- TaSiC₂ in P6₃mc: DFT-PBEsol (remark: without LO-TO splitting) highest zone-center phonon 732 cm-1